Calculated properties

PBEsol ΔSCF on r²SCAN geometries predicts that Ge on Si's site next to interstitial H in alpha-quartz SiO2 in P3221 (charge +1, atom: O with 1 H at 1.00 Å, 1 Si at 1.73 Å and 1 Ge at 1.89 Å, 1.0 Å from the defect) (remark: such values missed their lab check) has an O 1s BE shift vs. pristine crystal of 3.29 eV.
rev-vdW-DF2 gives acac/Rh(111) (1.01 nm² cell, acac: acetylacetonate) a work function of the adsorbate-covered surface at 4.0 per nm² of 3.46 eV, an average Bader charge per adsorbate at a coverage of 4.0 nm⁻² of -0.57 e, a work function of the adsorbate-covered surface at 5.0 per nm² of 4.55 eV and an average Bader charge per adsorbate at a coverage of 5.0 nm⁻² of -0.47 e.